Simulation summary

Crystal	Symmetry	Method	Birefringence at 248 nm on HSE06's bands	Refractive index at 248 nm on HSE06's bands
AgMg<sub>2</sub>InTe<sub>4</sub>	I-42m	HSE06 hybrid DFT	0.070	2.98